Simulation summary

With DFT-PBEsol, we obtain for the (0001) Fe2Mn surface (P-3m1) (11.9 Å film) (remark: not the ground state; doubtful) a surface energy of 2.71 J/m².
With DFT-PBEsol, we obtain for Cd2PI (R3m) an elastic constant C44 of 2.95 GPa.
Calculations on In4CN3 (Pm-3m) with DFT-PBEsol yield a density of states within about 0.4 eV of the Fermi level of 0.312 states/eV per atom.
With MEAM (force field), we obtain for Fe2CoNi (P4/mmm) a bulk modulus of 202 GPa.
Calculations on the (0 0 1) surface plane of guanajuatite (bismuth triselenide) (22.9 Å film) with DFT-PBE yield a surface energy of 0.19 J/m².
Calculations on the neutral point defect Va_S (next to 3 Ta) in TaMoS2Se2 (P3m1) (under -1.5% of biaxial strain in the (0001) plane, 24-atom cell) with PBE+D3(BJ) yield a mean outward shift of the defect site's first shell of neighbours of -0.080 Å and a largest shift of a host atom of 0.100 Å.
With EAM (force field), we obtain for B2 cobalt monoaluminide (Pm-3m) a volume of 13.1 Å³ per atom.
Calculations on the point defect Ti_Sb in tetradymite-type Sb2SeTe2 (12.5% Ti) with DFT (LDA) (remark: doubtful: the moment doesn't fit the electron count, so bands are partly filled on this k-mesh) yield a net spin moment of the cell of 0.837 μB and a largest spin moment on one atom of 0.763 μB.
With DFT-PBE, we obtain for the (1 0 0) SnSi2CGe2 surface (Imm2) (3.6 Å film) a calculated band gap of 0.80 eV.
With DFT (r2SCAN), we obtain for Cu2TlTe2 (I4/mmm) a density of states within about 0.2 eV of the Fermi level of 0.345 states/eV per atom.
With DFT-PBEsol, we obtain for the point defect Ge_Sb in In3P2Sb (P3m1) (1 in 4) (remark: doubtful: the moment doesn't fit the electron count, so bands are partly filled on this k-mesh) a net spin moment of the cell of 0.653 μB and a largest spin moment on one atom of 0.088 μB.
Calculations on the neutral point defect Va_Se in a sheet of TiSSe (36-atom cell) with DFT-PBEsol yield a height between the outermost atoms of 3.144 Å, a mean outward shift of the defect site's first shell of neighbours of 0.330 Å and a largest shift of a host atom of 0.335 Å.
With DFT-PBE, we obtain for the (11-20) GaBSb2 surface (R3m) (8.1 Å film) an electron affinity of 4.31 eV.
Calculations on Ga10Sb7PAs2 (Pm) with PET-MAD-S 1.6 (machine-learned potential) yield a bulk modulus of 54 GPa.
Calculations on the neutral point defect Va_Ga in CsGaS2-mC16 (C2/c) (32-atom cell, from the pure elements) with DFT-PBEsol yield a formation energy of 4.07 eV.
Calculations on the (11-20) K2Ba3Sr3 surface (R3m) (7.1 Å film) with SevenNet-l3i5 (machine-learned potential) yield a surface energy of 0.03 J/m².